HSE run on BN in F-43m, C on N's site, charge 0, spin 1/2, about C3v symmetry, nucleus: B with 4 N at 1.56 to 1.57 Å, 2.91 Å from the atom with the most spin, mean of 3 alike (remark: in a test radical the isotropic part was over 25% off the all-electron value) finished: principal ¹¹B hyperfine value (smallest in size) = -2.04 MHz, principal ¹¹B hyperfine value (middle in size) = -3.36 MHz, principal ¹¹B hyperfine value (largest in size) = -3.97 MHz, core-polarization part of the isotropic ¹¹B hyperfine coupling = 0.34 MHz
HSE run on wurtzite GaN, complex of a boron atom occupying a gallium lattice site and a missing gallium atom (B_Ga–v_Ga), charge -2, spin 1/2, about C1 symmetry, nucleus: B with 4 N at 1.60 to 1.66 Å, part of the defect, 1.6 Å from the atom with the most spin (remark: in a test radical the isotropic part was over 25% off the all-electron value) finished: principal ¹¹B hyperfine value (smallest in size) = -17.1 MHz, principal ¹¹B hyperfine value (middle in size) = -25.3 MHz, principal ¹¹B hyperfine value (largest in size) = -26.2 MHz, core-polarization part of the isotropic ¹¹B hyperfine coupling = 2.32 MHz
HSE run on 4H-SiC, boron atom occupying a silicon lattice site (B_Si), 4H polytype, charge 0, spin 1/2, on the hexagonal site of Si, about Cs symmetry, nucleus: B with 3 C at 1.65 to 1.66 Å, part of the defect, 2.41 Å from the atom with the most spin (remark: in a test radical the isotropic part was over 25% off the all-electron value) finished: principal ¹¹B hyperfine value (smallest in size) = 1.01 MHz, principal ¹¹B hyperfine value (middle in size) = -5.16 MHz, principal ¹¹B hyperfine value (largest in size) = -5.29 MHz, core-polarization part of the isotropic ¹¹B hyperfine coupling = -0.30 MHz
HSE run on monoclinic HfO2 in P21/c, B on Hf's site, charge 0, spin 1/2, about C1 symmetry, nucleus: B with 3 O at 1.37 to 1.40 Å and 1 Hf at 2.54 Å, part of the defect, 3.39 Å from the atom with the most spin (remark: in a test radical the isotropic part was over 25% off the all-electron value) finished: principal ¹¹B hyperfine value (smallest in size) = -0.51 MHz, principal ¹¹B hyperfine value (middle in size) = -0.61 MHz, principal ¹¹B hyperfine value (largest in size) = 1.03 MHz, core-polarization part of the isotropic ¹¹B hyperfine coupling = 0.03 MHz
HSE run on diamond cubic Si in Fd-3m, B on Si's site next to S on Si's site, charge 0, spin 1/2, about C3v symmetry, nucleus: B with 3 Si at 2.02 Å, part of the defect and with the most spin (remark: probably depends on the cell's size; in a test radical the isotropic part was over 25% off the all-electron value) finished: principal ¹¹B hyperfine value (smallest in size) = 13.4 MHz, principal ¹¹B hyperfine value (middle in size) = 13.4 MHz, principal ¹¹B hyperfine value (largest in size) = 57.7 MHz, core-polarization part of the isotropic ¹¹B hyperfine coupling = -20.0 MHz
HSE run on Si2N2O in Cmc21, B on Si's site next to a vacancy of N, charge -1, spin 1/2, about C1 symmetry, nucleus: B with 1 O at 1.42 Å and 2 N at 1.50 to 1.54 Å, part of the defect and with the most spin (remark: this charge is never the stable one; in a test radical the isotropic part was over 25% off the all-electron value) finished: principal ¹¹B hyperfine value (smallest in size) = 59.4 MHz, principal ¹¹B hyperfine value (middle in size) = 60.3 MHz, principal ¹¹B hyperfine value (largest in size) = 107 MHz, core-polarization part of the isotropic ¹¹B hyperfine coupling = -19.0 MHz
HSE run on alpha-quartz SiO2 in P3221, B on Si's site next to C on Si's site, charge 0, spin 1/2, about C1 symmetry, nucleus: B with 3 O at 1.36 to 1.37 Å, part of the defect, 3.97 Å from the atom with the most spin (remark: in a test radical the isotropic part was over 25% off the all-electron value) finished: principal ¹¹B hyperfine value (smallest in size) = -0.35 MHz, principal ¹¹B hyperfine value (middle in size) = -0.38 MHz, principal ¹¹B hyperfine value (largest in size) = 0.73 MHz, core-polarization part of the isotropic ¹¹B hyperfine coupling = 0.00 MHz